alpha-quartz GeO<sub>2</sub>
functional: HSE06@PBE
computed largest gap near E<sub>F</sub>: 5.045 eV
computed HOMO-LUMO energy gap ΔE<sub>HL</sub>: 5.045 eV
observed: band gap = 6.6 eV (hexagonal, quartz type)

Cu1 Ir1 [#187]
functional: DFT-LDA
density of states within about 0.2 eV of the Fermi energy: 1.189 states/eV per atom
⟨v<sub>F</sub>⟩: 3.022 10⁵ m/s

beta-BaZn<sub>2</sub>As<sub>2</sub> (101) [#139], 11.7 Å thick film
functional: DFT (PBEsol)
computed E<sub>g</sub>^dir: 0.439 eV

C1 Hf1 N2 Ti2 [#164], W at the Hf position (W<sub>Hf</sub>), site fraction 1/4
functional: vdW-DF
density of states within about 0.4 eV of the Fermi energy: 0.327 states/eV per atom